Computed values

O$_{3c}$ vacancy with Nb and Mg neighbors in HfO$_{2}$ under Δμ(O) = −2 eV was studied in r2SCAN (Freysoldt), where its trap depth E$_{t}$ for the first electron equals 1.81 eV, its effective correlation energy U equals 0.527 eV and its binding energy equals 1.66 eV.